Crystal & Symmetry & System & Method & Remark & A(¹³C) principal value (smallest in magnitude) [MHz] & A(¹³C) principal value (second largest in magnitude) [MHz] & A(¹³C) principal value (largest in magnitude) [MHz] & Core-polarization correction to the ¹³C Fermi-contact hyperfine coupling [MHz] \\
\hline
carbon (C) & Fd$\bar{3}$m & cobalt at a substitutional site, charge 0, spin 1/2, about C2v symmetry, nucleus: C with 4 C at 1.52 to 1.55 Å, 3.91 Å from the atom with the most spin, mean of 2 alike & HSE & - & 20.8 & 21.0 & 29.4 & -2.46 \\
3C-carborundum & - & silicon monovacancy paired with substitutional boron on the silicon site, 3C polytype, charge -1, spin 1, about Cs symmetry, nucleus: C with 1 B at 1.79 Å and 3 Si at 1.88 Å, 6.25 Å from the atom with the most spin & HSE & the ground state is unsure; may be spin-contaminated & -15.6 & -15.7 & -20.3 & 1.43 \\